Compound  Symmetry  System  Method  Calculated widest gap near the Fermi level [eV]  Calculated gap between filled and empty levels [eV]
orthorhombic BaAu2SiSe4  I222, no. 23  neutral barium-site vacancy (V_Ba), 32 atoms per supercell  hybrid DFT (HSE06)  1.528  0.000